Within PBEsol ΔSCF on r²SCAN+rVV10 geometries, a surface Hf atom (bonded to 5 O, and to Cl of the adsorbate; 1.2 Å below the adsorbate-free surface's top heavy atom; one of 2 alike) beside reacted AlCl3 (split into AlCl2 (on Hf and O) and Cl (on Hf)) on bare monoclinic HfO2(001) (coverage 0.95 per nm²) (remark: its lab check passed, but had no case like this; the surface is metastable, as it has a lower form; other products may be lower; less sure for a transition metal in a compound) is found to have a Hf 4f7/2 CLS relative to the substrate component of 0.10 eV.